GW (G0W0@r2SCAN) predicts that orthorhombic barium metasilicate (start: r²SCAN) has a theoretical band gap of 7.50 eV. hybrid DFT (HSE06) gives AgTeI (space group P4_1) a theoretical least direct gap of 1.49 eV.